| compound | symmetry | system | method | remark | result |
|---|---|---|---|---|---|
| gaseous GaMeI⁻ | - | singlet, anion of: iodo(methyl)gallium | ωB97X-D3(BJ) | - | zero-point energy 0.944 eV; lowest harmonic wavenumber 117 cm-1; highest harmonic wavenumber 3097 cm-1 |
| MoO2Cl2 adsorbed on fluorinated monoclinic HfO2(001) with 7.6 bridging F per nm² | - | intact molecule, surface coverage 0.95 nm^-2 | r2SCAN+rVV10 | partly dissociated, with a bond stretched by over 18%; one of several forms of this termination; the surface is metastable, as it has a lower form | net Bader charge on the adsorbate -0.09 e; vacuum level shift on adsorption 0.27 eV |
| the gas-phase reaction Mo(OMe)6 → MoH(OMe)5 + HCHO | - | - | ωB97M-V//PBE0-D3(BJ) | not checked against measurements | activation enthalpy at 298 K (one step) 203.7 kJ/mol; Gibbs energy of activation at 298 K and 1 bar (one step) 206 kJ/mol; Gibbs energy of activation at 500 K and 1 bar (one step) 206 kJ/mol; Gibbs energy of activation at 700 K and 1 bar (one step) 207 kJ/mol |
| InGaZnO4 quenched into the amorphous state at 270 K ps⁻¹ | - | Ga atom (neighbours O at 1.87, 1.90, 1.94 and 2.04 Å; H at 1.70 Å; nearest metal Ga at 3.04 Å; 1.7 Å from the defect) at an O vacancy holding two H (charge 0; as two H on metals; the missing O was bonded to 2 In and 2 Ga; nearest metals Ga at 1.8 Å, In at 2.1 Å, Ga at 2.4 Å, In at 2.5 Å and In at 3.6 Å) | LAK on r2SCAN geometries | such values missed their lab check; a learned potential made the glass | quadrupole coupling C_Q of ⁷¹Ga 14.5 MHz; field-gradient asymmetry η 0.63 |
| Al-doped (11-21)[1-100] symmetric tilt grain boundary in hcp Ru | - | on Ru sites, solute coverage 2.39 atoms/nm² | r2SCAN + Landauer transport | this method missed its lab check on pure metals' clean boundaries; may not be converged | specific resistance added to the clean boundary's 0.138 fΩ m²; specific resistance 0.535 fΩ m²; mean electron reflection probability 45.6 %; Landauer conductance per area 0.8529 ×10¹⁵ S/m² |
| surface-bound CH2CHCHC on silicon-terminated tetragonal WSi2(112) | - | - | rev-vdW-DF2 | the surface itself rearranges | net Bader charge on the adsorbate -2.20 e; work function change on adsorption (one adsorbate per 1.24 nm²) -0.25 eV; highest harmonic wavenumber of the adsorbate 3034 cm-1 |
| perovskite cell of 8 CaTiO3 units with 2 of its titanium atoms replaced by hafnium | - | one quasi-random realization, no residual stress | DFT-PBEsol | not checked against measurements | energy relative to 0.75 perovskite CaTiO3 + 0.25 perovskite CaHfO3 54.7 meV per formula unit |
| non-crystalline Si3N4 with 4.3 surface NH2 and 4.3 surface NH per square nanometer | - | reaction N-H* + MoO2Cl2 → N-MoO2Cl* + HCl at a full inhibitor layer of methanesulfonic acid (bound by MeSO3H + NH2* → CH3SO3* + NH3; 3.4 per nm²), less one molecule per cell,, lateral cell area 1.16 nm², under 10 Pa of gas | transition-state theory on rev-vdW-DF2//r2SCAN+rVV10 | not checked against measurements; its edge-sharing tetrahedra may be unusually reactive; one patch of a glass that a learned potential made; the slab has a lower form; with estimated vibrations | Arrhenius activation energy of the reaction from the adsorbed state (400 °C) 1.53 eV; log10 of the rate constant of the reaction from the adsorbed state in s⁻¹ (400 °C) 1.7; log10 of the reverse rate constant in s⁻¹ (400 °C) 7.9; log10 of the reaction probability per collision (400 °C) -9.6 |
| antipolar orthorhombic (Pbca) Hf0.5Zr0.5O2 with N on 6.25% of the anion sites and compensating vacancies on 3.12% of the O sites | - | stress-free, one quasi-random Hf16Zr16O58N4 cell | r2SCAN+rVV10 | - | effective coordination number of Hf 6.5; mean bond length of Hf 2.131 Å; effective coordination number of Zr 6.7; mean bond length of Zr 2.148 Å; effective coordination number of O 3.4; mean bond length of O 2.137 Å |
| Σ17 [001](530) symmetric tilt grain boundary in CsCl-type NiAl | - | - | DFT-PBEsol | not checked against measurements | work of separation 3.20 J/m² |
| rhodium silicide (RhSi) | Pnma, no. 62 | interstitial B atom, most stable site, B taken from α-rhombohedral B | PBEsol on rescaled r2SCAN geometries | not checked against measurements | solution energy (without zero-point energy) 1.39 eV |
| 4H-silicon carbide | P6_3mc, no. 186 | Ti-vacancy pair (Ti_{Si}–V_{C}), 4H host, C-sublattice h site and Si-sublattice k site, +1 charge state, spin-1/2, near-Cs symmetry | PBEsol on HSE06 geometries | - | net spin on all the C atoms 0.23 electrons; net spin on all the Si atoms 0.40 electrons; net spin on all the Ti atoms 0.38 electrons |
| amorphous In-Ga-Zn-O (In:Ga:Zn = 1:3:2) | - | O atom (bonded to 1 In and 2 Ga; 2.44 Å from the defect) at interstitial H (charge -1; as a hydroxyl; nearest metals Ga at 2.4 Å, Zn at 2.6 Å, In at 2.9 Å, Zn at 3.0 Å and Zn at 3.0 Å) | LAK on r2SCAN geometries | such values missed their lab check; a learned potential made the glass; metals trap two of the electrons, and in HSE06 such forms are almost never as stable as charge +1; includes a lasting rearrangement of the glass | quadrupole coupling C_Q of ¹⁷O 4.17 MHz |
| Al3Pd2 | P-3m1, no. 164 | Pd self-interstitial | DFT-r2SCAN | this method missed its lab check on diffusion in compounds; a lower path may exist | migration barrier (along c) 4.66 eV; activation energy of diffusion, formation plus migration (along c, stoichiometric crystal at 300 °C) 5.26 eV |
| Ir(MeCp)(cod) adsorbed on Ir(111) precovered with 1.2 (MeCp) per nm² | - | 1.61 nm² cell, cod: 1,5-cyclooctadiene | rev-vdW-DF2 | - | net Bader charge on the adsorbate 0.04 e; work function change on adsorption -0.30 eV; highest harmonic wavenumber of the adsorbate 3145 cm-1 |
| α-Ga2O3 | R-3c | C on Ga's site, charge +1, C relaxed off the site, no free-carrier scattering, averaged over directions | r2SCAN + T-matrix and Boltzmann transport | this method missed its lab check on dopants that give free carriers; the defect's scattering is probably a little low | threshold defect concentration (lowering the lattice thermal conductivity at 300 K by 10%) 4.1e+19 cm⁻³; threshold defect concentration (lowering the lattice thermal conductivity at 300 K by 50%) 6.3e+20 cm⁻³ |